Relaxed structures from a DFT study of SiH4 adsorbed on Si/Ti-terminated C54-TiSi2(131) (axes a < b < c)

They can include metastable forms and reference structures, such as a clean host or a free molecule. Learned potentials proposed many of the starting structures, and made any amorphous part.

A slab (H4Si49Ti24), relaxed in rev-vdW-DF2 with the first 36 atoms held:
77
Lattice="11.2998 0 0 -0.3276 9.7828 0 0 0 22.5" pbc="T T F"
Ti 2.534 0.134 6.02
Si -0.004 1.211 6
Si 8.731 2.317 6.04
Ti 6.192 3.394 6.02
Si 3.653 4.472 6
Si 1.088 5.578 6.04
Ti 9.849 6.655 6.02
Si 7.311 7.733 6
Si 4.746 8.839 6.04
Si 6.667 0.95 6.576
Si 4.103 2.057 6.615
Ti 1.564 3.134 6.596
Si 10.325 4.211 6.576
Si 7.76 5.317 6.615
Ti 5.221 6.395 6.596
Si 2.682 7.472 6.576
Si 0.117 8.578 6.615
Ti 8.879 9.656 6.596
Si 4.083 0.167 8.302
Si 1.518 1.274 8.342
Ti 10.279 2.351 8.322
Si 7.74 3.428 8.302
Si 5.175 4.535 8.342
Ti 2.636 5.612 8.322
Si 0.098 6.689 8.302
Si 8.832 7.796 8.342
Ti 6.294 8.873 8.322
Si 8.189 1.013 8.918
Ti 5.651 2.09 8.898
Si 3.112 3.168 8.878
Si 0.547 4.274 8.918
Ti 9.308 5.351 8.898
Si 6.769 6.428 8.878
Si 4.204 7.535 8.918
Ti 1.666 8.612 8.898
Si 10.427 9.69 8.878
Si 0.52 2.397 10.621
Si 4.184 5.652 10.62
Si 7.833 8.913 10.646
Si 5.597 0.262 10.7
Ti 3.038 1.334 10.664
Si 9.269 3.51 10.677
Ti 6.708 4.581 10.673
Si 1.614 6.775 10.678
Ti 10.367 7.85 10.669
Ti 9.749 1.036 11.168
Si 7.226 2.139 11.184
Ti 2.093 4.305 11.2
Si 10.886 5.407 11.18
Si 3.232 8.672 11.178
Si 0.951 0.003 11.265
Si 4.61 3.262 11.254
Si 8.28 6.507 11.269
Ti 5.743 7.561 11.275
Si 4.611 1.337 12.92
Ti 10.801 3.546 12.889
Si 8.344 4.539 12.927
Ti 3.141 6.782 12.88
Si 0.691 7.804 12.882
Ti 7.106 0.303 12.978
Si 1.976 2.484 12.969
Si 5.628 5.687 12.973
Si 9.312 9.028 12.979
Ti 2.513 0.02 13.447
Si 8.822 2.086 13.443
Ti 9.873 6.525 13.449
Si 7.402 7.493 13.415
Si 4.593 8.722 13.431
Si -0.025 1.052 13.471
Ti 6.224 3.228 13.463
Si 3.602 4.306 13.493
Si 1.11 5.365 13.53
H 6.685 9.641 14.767
H 6.358 2.968 15.332
Si 6.64 1.361 15.382
H 5.384 0.951 16.1
H 7.72 1.448 16.414

A slab (H4Si49Ti24), relaxed in rev-vdW-DF2 with the first 36 atoms held:
77
Lattice="11.2998 0 0 -0.3276 9.7828 0 0 0 22.5" pbc="T T F"
Ti 2.534 0.134 6.02
Si -0.004 1.211 6
Si 8.731 2.317 6.04
Ti 6.192 3.394 6.02
Si 3.653 4.472 6
Si 1.088 5.578 6.04
Ti 9.849 6.655 6.02
Si 7.311 7.733 6
Si 4.746 8.839 6.04
Si 6.667 0.95 6.576
Si 4.103 2.057 6.615
Ti 1.564 3.134 6.596
Si 10.325 4.211 6.576
Si 7.76 5.317 6.615
Ti 5.221 6.395 6.596
Si 2.682 7.472 6.576
Si 0.117 8.578 6.615
Ti 8.879 9.656 6.596
Si 4.083 0.167 8.302
Si 1.518 1.274 8.342
Ti 10.279 2.351 8.322
Si 7.74 3.428 8.302
Si 5.175 4.535 8.342
Ti 2.636 5.612 8.322
Si 0.098 6.689 8.302
Si 8.832 7.796 8.342
Ti 6.294 8.873 8.322
Si 8.189 1.013 8.918
Ti 5.651 2.09 8.898
Si 3.112 3.168 8.878
Si 0.547 4.274 8.918
Ti 9.308 5.351 8.898
Si 6.769 6.428 8.878
Si 4.204 7.535 8.918
Ti 1.666 8.612 8.898
Si 10.427 9.69 8.878
Si 5.639 0.223 10.627
Si 0.509 2.39 10.632
Si 4.176 5.654 10.628
Si 7.854 8.893 10.607
Ti 3.051 1.337 10.703
Si 9.249 3.524 10.687
Ti 6.703 4.592 10.672
Si 1.617 6.791 10.69
Ti 10.367 7.848 10.681
Ti 9.729 1.039 11.208
Si 7.229 2.147 11.189
Ti 2.082 4.314 11.168
Si 10.886 5.405 11.174
Ti 5.761 7.556 11.195
Si 3.259 8.674 11.189
Si 0.948 0.008 11.297
Si 4.615 3.263 11.317
Si 8.272 6.513 11.283
Ti 7.167 0.248 12.851
Si 4.737 1.237 12.872
Ti 10.773 3.552 12.888
Si 8.323 4.531 12.919
Ti 3.152 6.82 12.898
Si 0.706 7.814 12.912
Si 1.937 2.51 12.963
Si 5.636 5.724 12.973
Si 9.308 8.972 12.96
Ti 2.583 0.059 13.514
Si 11.238 1.069 13.491
Si 8.73 2.104 13.514
Ti 6.167 3.232 13.543
Si 3.564 4.345 13.454
Si 1.116 5.359 13.513
Ti 9.875 6.511 13.453
Si 7.279 7.56 13.494
Si 4.813 8.608 13.513
H 2.97 0.621 15.219
H 5.544 2.891 15.246
Si 4.286 1.73 15.257
H 5.096 0.784 16.087
H 3.461 2.651 16.092

A slab (H4Si49Ti24), relaxed in rev-vdW-DF2 with the first 36 atoms held:
77
Lattice="11.2998 0 0 -0.3276 9.7828 0 0 0 22.5" pbc="T T F"
Ti 2.534 0.134 6.02
Si -0.004 1.211 6
Si 8.731 2.317 6.04
Ti 6.192 3.394 6.02
Si 3.653 4.472 6
Si 1.088 5.578 6.04
Ti 9.849 6.655 6.02
Si 7.311 7.733 6
Si 4.746 8.839 6.04
Si 6.667 0.95 6.576
Si 4.103 2.057 6.615
Ti 1.564 3.134 6.596
Si 10.325 4.211 6.576
Si 7.76 5.317 6.615
Ti 5.221 6.395 6.596
Si 2.682 7.472 6.576
Si 0.117 8.578 6.615
Ti 8.879 9.656 6.596
Si 4.083 0.167 8.302
Si 1.518 1.274 8.342
Ti 10.279 2.351 8.322
Si 7.74 3.428 8.302
Si 5.175 4.535 8.342
Ti 2.636 5.612 8.322
Si 0.098 6.689 8.302
Si 8.832 7.796 8.342
Ti 6.294 8.873 8.322
Si 8.189 1.013 8.918
Ti 5.651 2.09 8.898
Si 3.112 3.168 8.878
Si 0.547 4.274 8.918
Ti 9.308 5.351 8.898
Si 6.769 6.428 8.878
Si 4.204 7.535 8.918
Ti 1.666 8.612 8.898
Si 10.427 9.69 8.878
Si 0.499 2.415 10.62
Si 4.18 5.635 10.647
Si 1.671 6.716 10.615
Ti 10.344 7.849 10.623
Si 7.834 8.917 10.62
Si 5.594 0.258 10.691
Ti 3.046 1.316 10.683
Si 9.239 3.536 10.697
Ti 6.7 4.599 10.692
Ti 9.718 1.064 11.186
Si 7.219 2.154 11.179
Si 10.886 5.414 11.2
Ti 5.763 7.559 11.187
Si 3.24 8.649 11.197
Si 0.921 0.05 11.255
Si 4.608 3.24 11.291
Ti 2.089 4.275 11.255
Si 8.276 6.528 11.297
Si 0.634 7.819 12.563
Ti 7.143 0.286 12.875
Si 4.649 1.226 12.948
Ti 10.79 3.539 12.888
Si 1.953 2.391 13.023
Si 8.346 4.58 12.954
Si 5.647 5.754 13.001
Ti 3.119 6.829 12.986
Si 9.311 9.025 12.979
Si 11.18 1.091 13.528
Si 8.727 2.13 13.516
Ti 6.196 3.256 13.453
Si 3.666 4.26 13.476
Ti 9.944 6.588 13.534
Si 7.314 7.58 13.5
Si 4.883 8.588 13.515
Si 1.133 5.279 13.59
Ti 2.156 9.596 13.555
H 2.674 7.91 14.458
Si 0.933 7.524 14.906
H 1.046 9.13 15.141
H 10.602 7.371 15.168
H 1.358 7.042 16.255

A slab (H4Si49Ti24), relaxed in rev-vdW-DF2 with the first 36 atoms held:
77
Lattice="11.2998 0 0 -0.3276 9.7828 0 0 0 22.5" pbc="T T F"
Ti 2.534 0.134 6.02
Si -0.004 1.211 6
Si 8.731 2.317 6.04
Ti 6.192 3.394 6.02
Si 3.653 4.472 6
Si 1.088 5.578 6.04
Ti 9.849 6.655 6.02
Si 7.311 7.733 6
Si 4.746 8.839 6.04
Si 6.667 0.95 6.576
Si 4.103 2.057 6.615
Ti 1.564 3.134 6.596
Si 10.325 4.211 6.576
Si 7.76 5.317 6.615
Ti 5.221 6.395 6.596
Si 2.682 7.472 6.576
Si 0.117 8.578 6.615
Ti 8.879 9.656 6.596
Si 4.083 0.167 8.302
Si 1.518 1.274 8.342
Ti 10.279 2.351 8.322
Si 7.74 3.428 8.302
Si 5.175 4.535 8.342
Ti 2.636 5.612 8.322
Si 0.098 6.689 8.302
Si 8.832 7.796 8.342
Ti 6.294 8.873 8.322
Si 8.189 1.013 8.918
Ti 5.651 2.09 8.898
Si 3.112 3.168 8.878
Si 0.547 4.274 8.918
Ti 9.308 5.351 8.898
Si 6.769 6.428 8.878
Si 4.204 7.535 8.918
Ti 1.666 8.612 8.898
Si 10.427 9.69 8.878
Si 0.49 2.404 10.615
Si 4.183 5.636 10.607
Si 1.653 6.725 10.608
Si 7.8 8.909 10.595
Si 5.578 0.27 10.693
Ti 3.028 1.35 10.747
Si 9.245 3.537 10.71
Ti 6.712 4.598 10.682
Ti 10.352 7.849 10.671
Ti 9.712 1.036 11.205
Si 7.217 2.148 11.171
Ti 2.097 4.281 11.234
Si 10.885 5.416 11.203
Ti 5.733 7.562 11.215
Si 3.236 8.671 11.188
Si 4.628 3.263 11.277
Si 8.259 6.536 11.299
Si 0.608 9.778 11.263
Si 0.776 7.72 12.71
Ti 7.103 0.282 12.882
Si 4.684 1.264 12.926
Ti 10.791 3.562 12.906
Ti 3.174 6.758 12.863
Si 9.165 8.966 12.933
Si 8.352 4.598 12.955
Si 5.654 5.723 12.971
Si 1.927 2.46 13.091
Si 11.17 1.117 13.381
Ti 6.208 3.262 13.449
Si 8.704 2.139 13.503
Si 3.658 4.301 13.515
Ti 9.956 6.621 13.536
Si 4.726 8.624 13.519
Ti 2.135 9.734 13.522
Si 1.158 5.337 13.584
Si 7.197 7.596 13.557
H 2.408 1.652 14.437
Si -0.239 8.844 14.752
H 10.757 7.249 15.16
H 1.334 9.001 15.174
H 10.485 9.366 16.036

A slab (H4Si49Ti24), relaxed in rev-vdW-DF2 with the first 36 atoms held:
77
Lattice="11.2998 0 0 -0.3276 9.7828 0 0 0 22.5" pbc="T T F"
Ti 2.534 0.134 6.02
Si -0.004 1.211 6
Si 8.731 2.317 6.04
Ti 6.192 3.394 6.02
Si 3.653 4.472 6
Si 1.088 5.578 6.04
Ti 9.849 6.655 6.02
Si 7.311 7.733 6
Si 4.746 8.839 6.04
Si 6.667 0.95 6.576
Si 4.103 2.057 6.615
Ti 1.564 3.134 6.596
Si 10.325 4.211 6.576
Si 7.76 5.317 6.615
Ti 5.221 6.395 6.596
Si 2.682 7.472 6.576
Si 0.117 8.578 6.615
Ti 8.879 9.656 6.596
Si 4.083 0.167 8.302
Si 1.518 1.274 8.342
Ti 10.279 2.351 8.322
Si 7.74 3.428 8.302
Si 5.175 4.535 8.342
Ti 2.636 5.612 8.322
Si 0.098 6.689 8.302
Si 8.832 7.796 8.342
Ti 6.294 8.873 8.322
Si 8.189 1.013 8.918
Ti 5.651 2.09 8.898
Si 3.112 3.168 8.878
Si 0.547 4.274 8.918
Ti 9.308 5.351 8.898
Si 6.769 6.428 8.878
Si 4.204 7.535 8.918
Ti 1.666 8.612 8.898
Si 10.427 9.69 8.878
Ti 3.037 1.329 10.645
Si 0.514 2.394 10.617
Si 4.177 5.663 10.63
Ti 10.382 7.83 10.638
Si 7.832 8.91 10.635
Si 5.604 0.251 10.676
Si 9.257 3.513 10.69
Ti 6.704 4.584 10.69
Si 1.622 6.772 10.677
Ti 9.742 1.038 11.189
Si 7.201 2.122 11.175
Si 4.599 3.267 11.242
Ti 2.088 4.304 11.191
Si 10.885 5.395 11.186
Si 3.236 8.673 11.184
Si 0.94 0.006 11.276
Si 8.278 6.519 11.279
Ti 5.743 7.565 11.267
Si 4.593 1.329 12.817
Ti 10.792 3.54 12.9
Ti 3.16 6.812 12.9
Si 0.697 7.796 12.864
Si 9.361 8.953 12.888
Ti 7.127 0.315 12.993
Si 1.972 2.477 12.953
Si 8.303 4.588 12.956
Si 5.634 5.707 12.989
Ti 2.525 0.015 13.445
Si 8.764 2.137 13.411
Si -0.014 1.047 13.471
Ti 6.186 3.231 13.493
Si 3.582 4.313 13.47
Si 1.122 5.36 13.537
Ti 9.882 6.513 13.454
Si 7.365 7.551 13.468
Si 4.693 8.736 13.518
H 8.43 0.807 14.326
Si 6.065 1.135 15.275
H 6.008 2.75 15.355
H 4.671 0.862 15.788
H 6.964 0.958 16.469
